{"compound": "monoclinic Ti₃VCr₂N₆", "space_group": "C2/m", "method": "DFT-r2SCAN", "total magnetic moment per atom [μB/atom]": 0.53}
{"compound": "tetragonal BeZnPb₂As₄", "space_group": "I-42m", "method": "MS0", "remark": "doubtful: it includes the strain energy of another functional's geometry", "E_f [eV/atom]": -0.07}
{"compound": "HgZn3S3Se", "space_group": "R3m", "method": "PET-OMAD-S (machine-learned potential)", "V/N [A^3/atom]": 21.4}
{"compound": "Mg2TeSe", "space_group": "P4/nmm", "system": "2 + 2 superlattice", "method": "DFT-r2SCAN", "E_f [eV/atom]": -1.19}